unsupported (0001) nanosheet of 7 cation layers taken from the wurtzite polymorph of GaN (P6_3mc), 2×2 surface unit cell (35 Å²) with 3 each of OH⁻ and H⁺ adsorbed on the positive and negative sides, respectively; PBEsol on r2SCAN+rVV10 geometries (remark: not checked against measurements); surface energy σ (mean of both faces, relative to the crystal and free H2O at 0 K) 0.24 J/m2; 0 K formation energy E<sub>form</sub> relative to wurtzite bulk (P63mc) and H<sub>2</sub>O(g) 37.8 meV per cation; E<sub>ads</sub> per charge pair put on the faces of the bare film by taking up H<sub>2</sub>O (negative if favourable) -4.194 eV
substrate-free brookite-type TiO<sub>2</sub> film ((001) orientation, 6 cation layers), indexed with a = 9.2 Å, b = 5.4 Å, c = 5.1 Å, 1 × (O → 2 Cl) per 50 Å² surface cell on each side; PBEsol on r2SCAN+rVV10 geometries (remark: not checked against measurements); surface energy σ (mean of both faces, relative to the crystal and free HCl and H2O at 0 K) 0.54 J/m2; surface reaction energy for HCl on the bare film, per O swapped for 2 Cl with H<sub>2</sub>O eliminated (negative if downhill) -1.548 eV; magnitude of the vacuum-level step across the film 0.00 eV
Pt [Fm-3m, No. 225], (5 -1 1) face, stepped surface with (100) terraces, unreconstructed; r2SCAN+rVV10 on rescaled PBEsol geometries (remark: not checked against measurements); surface energy σ 2.35 J/m2
c-CeO<sub>2</sub>(100) (fluorite, Fm-3m, free-standing slab, 4 cation layers), unpassivated; one-shot HSE06 on r2SCAN+rVV10 orbitals and geometries (remark: not checked against measurements); surface energy σ (mean of both faces) 1.46 J/m2; ΔE vs. bulk cubic (Fm-3m) fluorite 672.3 meV per cation
isolated slab with 3 metal-atom layers built from bulk P42/nmc Hf<sub>0.5</sub>Zr<sub>0.5</sub>O<sub>2</sub> in the (101) orientation, indices based on a 3.6 × 3.6 × 5.2 Å unit cell, alternating Hf/Zr layers, 4 substitution(s) of 2 F for one O per 45 Å² on each side; HSE06 on r2SCAN+rVV10 geometries (remark: not checked against measurements; it may have no barrier to the lower form; only metastable); surface energy σ (mean of both faces, relative to the crystal and free HF and H2O at 0 K) -0.61 J/m2; ΔE vs. bulk m-phase (P21/c) and free HF and H<sub>2</sub>O at 0 K -162.8 meV per cation; magnitude of the vacuum-level step across the film 0.06 eV
cubic AlN (100) slab model (rock salt, Fm-3m, 8 cation layers, no substrate), 2 by 2 cell, each surface having taken up 3 H<sub>2</sub>O for every 32 Å²; LDA on r2SCAN+rVV10 geometries (remark: the same calculation in r2SCAN+rVV10 missed its lab check; it may have no barrier to the lower form; only metastable); surface energy σ (mean of both faces, relative to the crystal and free H2O at 0 K) -1.47 J/m2; adsorption energy per H<sub>2</sub>O relative to the bare film (negative if favorable) -2.144 eV
isolated slab of 4 cation layers cleaved from bulk rutile SnO<sub>2</sub> (P42/mnm) along the (110) plane, 2 by 1 cell, each surface having taken up 4 HF for every 43 Å²; one-shot HSE06 on r2SCAN+rVV10 orbitals and geometries (remark: not checked against measurements); surface energy σ (mean of both faces, relative to the crystal and free HF at 0 K) -0.61 J/m2; ΔE vs. bulk rutile (P42/mnm) + free HF at 0 K -204.6 meV per cation; adsorption energy per HF relative to the bare film (negative if favorable) -1.224 eV
unsupported 6-cation-layer HfO<sub>2</sub> (-111) slab cleaved from the monoclinic P21/c phase, with 2 adsorbed H<sub>2</sub>O per face in a 44 Å² surface unit cell; r2SCAN on r2SCAN+rVV10 geometries (remark: the same calculation in r2SCAN+rVV10 missed its lab check); surface energy σ (mean of both faces, relative to the crystal and free H2O at 0 K) 0.22 J/m2; adsorption energy per H<sub>2</sub>O relative to the bare film (negative if favorable) -1.415 eV